The neutral H interstitial (H_i) in Mg2Ag3In in Cmmm, no. 65 (calculated in a cell of 36 atoms) was studied in r2SCAN+SOC, where its near-Fermi-level density of states (DOS, window half-width ≈ 0.4 eV) equals 0.203 states/eV per atom.
Within r2SCAN+SOC, TiNbPd14 in Cmmm (remark: doubtful) is found to have a near-Fermi-level density of states (DOS, window half-width ≈ 0.4 eV) of 0.685 states/eV per atom.
Within rev-vdW-DF2, neutral interstitial O (O_i) in Ba2TiRuO6 in I4/mmm, no. 139 (calculated in a cell of 30 atoms) is found to have a near-Fermi-level density of states (DOS, window half-width ≈ 0.4 eV) of 0.296 states/eV per atom, a spin polarization near EF of -42.60 %, a net μ_spin per cell of 6.108 μ_B and a maximum spin magnetic moment on a single atom of 1.457 μ_B.
Within GGA-PBEsol, Ru substituting for Ti in AlB2-type TiB2 in P6/mmm (1 in 8) is found to have a near-Fermi-level density of states (DOS, window half-width ≈ 0.4 eV) of 0.249 states/eV per atom.
Bi at the Si position (Bi_Si) (14-fold site) in Ti2NbSi6 in C222, no. 21 (sublattice concentration 1/24) was studied in HSE, where its near-Fermi-level density of states (DOS, window half-width ≈ 0.4 eV) equals 0.239 states/eV per atom.
ordered In0.75Ga0.25Sb in C2, no. 5 was studied in HSE, where its near-Fermi-level density of states (DOS, window half-width ≈ 0.4 eV) equals 0.367 states/eV per atom.
Neutral interstitial vanadium in NbVI6 in P-31m, no. 162 (calculated in a cell of 24 atoms) was studied in rVV10, where its near-Fermi-level density of states (DOS, window half-width ≈ 0.4 eV) equals 0.685 states/eV per atom, its spin polarization near EF equals -6.87 %, its net μ_spin per cell equals 6.919 μ_B and its maximum spin magnetic moment on a single atom equals 2.676 μ_B.
Ge substituting for Si (8-fold site) in Sr3Si5 in P31m (1 in 15) was studied in GGA-PBEsol, where its near-Fermi-level density of states (DOS, window half-width ≈ 0.4 eV) equals 0.329 states/eV per atom.
Within HSE, Cu at the Pd position (Cu_Pd) in MgHfPd2 in P63/mmc, no. 194 (sublattice concentration 1/16) is found to have a near-Fermi-level density of states (DOS, window half-width ≈ 0.4 eV) of 0.493 states/eV per atom.
A neutral Al vacancy (site 2 of 6) in Ti4NiAgAl6 in Imm2 (24-atom cell) was studied in optB86b-vdW, where its near-Fermi-level density of states (DOS, window half-width ≈ 0.4 eV) equals 0.812 states/eV per atom, its spin polarization near EF equals -1.93 %, its net μ_spin per cell equals 1.471 μ_B and its maximum spin magnetic moment on a single atom equals 0.240 μ_B.
Within MS2, neutral interstitial Y (Y_i) in YGa3 in Pm-3m, no. 221 (calculated in a cell of 32 atoms) is found to have a near-Fermi-level density of states (DOS, window half-width ≈ 0.4 eV) of 0.414 states/eV per atom.
Se at the O position (Se_O) (site 3 of 3) in Ca6O5F in C2/m, no. 12 (sublattice concentration 1/15) was studied in HSE, where its near-Fermi-level density of states (DOS, window half-width ≈ 0.4 eV) equals 0.192 states/eV per atom.
Within GAM, SrRu2Ga5 in C2/m is found to have a near-Fermi-level density of states (DOS, window half-width ≈ 0.4 eV) of 0.571 states/eV per atom.
C at the N position (C_N) (site 1 of 4) in ZrTi6N7 in I4/mmm, no. 139 (14.3% C substitution) was studied in DFT-LDA, where its near-Fermi-level density of states (DOS, window half-width ≈ 0.4 eV) equals 0.387 states/eV per atom.
Within HSE, Al substituting for Zn in NbPt9Zn2 in P4/mmm (1 in 4) is found to have a near-Fermi-level density of states (DOS, window half-width ≈ 0.4 eV) of 0.440 states/eV per atom.
AgRhAl4Cu4 in P4/m, no. 83 was studied in GGA-PBEsol, where its near-Fermi-level density of states (DOS, window half-width ≈ 0.4 eV) equals 0.235 states/eV per atom.